DFT results

## W in Im-3m, neutral N interstitial, 32-atom cell, from the pure elements
rev-vdW-DF2 results
remark: doubtful: it includes the strain energy of another functional's geometry
energy of formation: 0.6 eV